Simulation summary

[r2SCAN] V_Ga near the interface of Al2SiO5 with the (0001) face of GaN, in GaN, 3.5 Å from interface 1 (GaN (0001), Ga face, against Al2SiO5), 4 N neighbours (remark: one site in one model; shallow levels aren't counted; the defect moves or rebonds away from this site; includes a wider rearrangement of the stack): equilibrium trap charge state with the Fermi level at Ev of GaN = 4 e, stable defect charge state at EF = EC of GaN = -3 e
[TASK] V_O + 2H defect close to the interface of SiO2 on the polar faces of GaN, interface 1, GaN (0001) (Ga face)/amorphous SiO2, d = 2.5 Å into the SiO2 (remark: one site in one model; shallow levels aren't counted; the passivant doesn't stay bonded at the defect; the defect moves or rebonds away from this site): equilibrium trap charge state with the Fermi level at Ev of GaN = 4 e, stable defect charge state at EF = EC of GaN = 0.00 e
[HSE06] near-interface Si dangling bond (3 × N back bonds) with SH added, Si3N4 on polar GaN faces, interface 2, GaN (000-1) (N face)/amorphous Si3N4, d = 1.0 Å into the Si3N4 (remark: one site in one model; shallow levels aren't counted; a lower structure may be missing; the passivant also bonds to other atoms; the passivant doesn't stay bonded at the defect; the defect moves or rebonds away from this site; a nearby site is lower; a lower state of another sort isn't counted): equilibrium trap charge state with the Fermi level at Ev of GaN = 4 e, stable defect charge state at EF = EC of GaN = 0.00 e